F-terminated amorphous HfO2 (6.7 F nm⁻²), MoO2Cl2 adsorbed, 1.19 nm² of surface per supercell by transition-state theory on HSE06-D3(BJ)//r²SCAN+rVV10 (remark: not checked against measurements; includes a rearrangement of the surface; one patch of a glass that a learned potential made; the slab has a lower form) → Arrhenius activation energy of molecular desorption (250 °C) 1.65 eV, log10 of the rate constant of molecular desorption in s⁻¹ (150 °C) -1.7, log10 of the rate constant of molecular desorption in s⁻¹ (250 °C) 2.0, log10 of the rate constant of molecular desorption in s⁻¹ (350 °C) 4.6, log10 of the rate constant of molecular desorption in s⁻¹ (450 °C) 6.4
SiOCH, modeled as methylated amorphous SiO2 with 2.8 Si-CH3 and 1.4 OH per nm², Si(NCO)4 adsorbed on a full inhibitor layer of (dimethylamino)trimethylsilane (bound by SiMe3(NMe2) + H* → SiC3H9* + C2H7N; 0.7 per nm²), 1.45 nm² of surface per supercell by transition-state theory on ωB97M-V//r²SCAN+rVV10 (remark: not checked against measurements; one patch of a glass that a learned potential made; the slab may have a lower form; with estimated vibrations) → Arrhenius activation energy of molecular desorption (250 °C) 0.70 eV, log10 of the rate constant of molecular desorption in s⁻¹ (150 °C) 9.4, log10 of the rate constant of molecular desorption in s⁻¹ (250 °C) 11.0, log10 of the rate constant of molecular desorption in s⁻¹ (350 °C) 12.1